Calculated properties

Zn4RhNi (space group #139) | GGA-PBEsol | density of states within about 0.2 eV of the Fermi level 0.370 states/eV per atom | shear modulus (Hill average) 52.48 GPa | Young's modulus (Hill average) 137.5 GPa | Drude plasma energy (mean over directions) 5.971 eV | Drude plasma energy (in the basal plane) 6.537 eV | Drude plasma energy (along c) 4.637 eV